Calculated properties

DFT-PBE predicts that monoclinic Li₂AgBr₃ (010) in C2/m (12.0 Å film) has an E_vac − E_VBM of 5.94 eV.

DFT-PBE gives antifluorite K₂Se (111) in Fm-3m (17.2 Å film) an E_vac − E_VBM of 3.36 eV.